DFT results

crystal & space group & functional & ρ [g/cc] & cohesion energy [eV atom⁻¹] & DOS(E$_{F}$) [per eV per atom] \\
\hline
Ni$_{3}$CuN & Pm-3m, no. 221 & DFT-r2SCAN & 8.30 & 4.55 & 0.647 \\